Simulation summary

TiNbO4 (space group Pmma), (100) surface, 5.8 Å film by N12 (remark: doubtful: it includes the strain energy of another functional's geometry) => specific surface energy 0.2 J/m²
(001) B19 WIr surface (space group Pmma), 14.4 Å film by PET-OMat-S (machine-learned potential) => specific surface energy 2.5 J/m²
TaWCr2 (space group Fm-3m), (110) surface, 6.4 Å film by DFT (PBEsol) => specific surface energy 3.4 J/m²
IrRh2Ni2Al5 (space group R3m), (11-20) surface, 4.2 Å film by PET-OMat-S (machine-learned potential) => specific surface energy 1.7 J/m²
(11-20) InBSb2 surface (space group P3m1), 4.0 Å film by DFT (PBEsol) => specific surface energy 0.3 J/m²
(11-20) ordered PbS0.5Te0.5 surface (space group R3m), 10.6 Å film by HISS (remark: doubtful: it includes the strain energy of another functional's geometry) => specific surface energy 0.2 J/m²
(11-20) TiNb3C2P2 surface (space group P3m1), 8.1 Å film by r²SCAN+SOC (remark: doubtful: it includes the strain energy of another functional's geometry) => specific surface energy 2.6 J/m²
(110) RbUAuSe3 surface (space group Cmcm), 7.9 Å film by PET-OMat-S (machine-learned potential) => specific surface energy 0.4 J/m²
(010) La2PtSn2 surface (space group C2/m), 7.0 Å film by BEEF-vdW (remark: doubtful: it includes the strain energy of another functional's geometry) => specific surface energy 1.1 J/m²
(101) ScCr2Ga4 surface (space group I4/mmm), 3.9 Å film by SOGGA (remark: doubtful: it includes the strain energy of another functional's geometry) => specific surface energy 1.6 J/m²
(110) Hf5Ru4Ni surface (space group P4/mmm), 9.0 Å film by hybrid DFT (HSE06) (remark: doubtful: it includes the strain energy of another functional's geometry) => specific surface energy 2.3 J/m²
(10-10) Rb2AgCoCl6 surface (space group P-3m1), 17.8 Å film by WC => specific surface energy 0.2 J/m²
(110) HfTiNbSn surface (space group P4mm), 4.9 Å film by PET-OMat-S (machine-learned potential) => specific surface energy 1.4 J/m²
(110) MnFe3Ni surface (space group I4mm), 7.9 Å film by DFT (PBEsol) => specific surface energy 2.7 J/m²
(010) CuBSSe surface (space group Cc), 7.2 Å film by PBEsol+D3(BJ) (remark: doubtful: it includes the strain energy of another functional's geometry) => specific surface energy 0.9 J/m²
(010) AgInHfS3 surface (space group Cmcm), 22.5 Å film by DFT (PBEsol) => specific surface energy 0.3 J/m²
(001) CrB-type YSi surface, 17.1 Å film by MACE-MPA-0 (machine-learned potential) => specific surface energy 1.3 J/m²
(11-20) B4PAsSb2 surface (space group R3m), 8.7 Å film by DFT (r2SCAN) => specific surface energy 1.2 J/m²
(100) ordered Cd0.6Zn0.4S0.4Te0.6 surface (space group Imm2), 6.4 Å film by r²SCAN+rVV10 (remark: doubtful: it includes the strain energy of another functional's geometry) => specific surface energy 0.5 J/m²
(10-10) YNi2Ge surface (space group P6_3/mmc), 7.0 Å film by HSEsol (remark: doubtful: it includes the strain energy of another functional's geometry) => specific surface energy 2.1 J/m²
(10-10) Sc3CuZn3Si2 surface (space group P-62m), 11.1 Å film by hybrid DFT (HSE06) (remark: doubtful: it includes the strain energy of another functional's geometry) => specific surface energy 1.8 J/m²
(010) Ba3Au4Cu2 surface (space group C2/m), 6.9 Å film by MACE-MPA-0 (machine-learned potential) => specific surface energy 0.6 J/m²
(11-20) Ca2AuO2Br surface (space group R-3m), 9.4 Å film by r²SCAN+D4 => specific surface energy 0.8 J/m²
(010) ordered Cd0.8Zn0.2Se0.4Te0.6 surface (space group Imm2), 6.6 Å film by optB88-vdW (remark: doubtful: it includes the strain energy of another functional's geometry) => specific surface energy 0.4 J/m²